DFT results

When the (101) face of SnGeSe$_4$ in No. 112 (15.1 Å thick film) is calculated with BEEF-vdW, the ionization potential is 5.44 eV. We ran HSE on the (11-20) surface of CsCrVCl6 in P312 (12.4 Å film) and found that its ionization potential is 6.09 eV. When the (11-20) surface of Mg2STe in R3m (6.4 Å film) is calculated with HSE, the ionization potential is 6.16 eV. We ran HSE03 on the (100) face of In$_4$GaNAs$_4$ in No. 82 (4.5 Å thick film) and found that its ionization potential is 4.92 eV. When the (001) face of VNbO$_4$ in No. 12 (12.5 Å thick film) is calculated with r²SCAN, the ionization potential is 4.33 eV. When a sheet of Na$_2$HfI$_6$ in No. 148 (thickness of 3 layers) is calculated with r2SCAN+D3(BJ), the ionization potential is 6.72 eV. When the (110) surface of InGa2Al2N5 in I4mm (8.6 Å film) is calculated with HSE12, the ionization potential is 5.07 eV. When the (010) face of CuSnSbSe$_3$ in No. 11 (4.0 Å thick film) is calculated with GGA-PBEsol, the ionization potential is 4.97 eV.